Calculated properties

| formula | symmetry | case | method | electron affinity [eV] |
|---|---|---|---|---|
| TlHfS2F | P21/m | (100)-oriented surface, thickness t = 15.0 Å | DFT-r2SCAN | 4.5 |
| BaAgInP2 | C2/m | (110)-oriented surface, thickness t = 8.1 Å | r2SCAN+D4 | 2.4 |